At the GGA-PBE level, triclinic LaMnFeIr2As12 (P-1, No. 2) shows a mean separation ⟨d⟩ between iron and its 6 closest neighbors of 2.373 Å.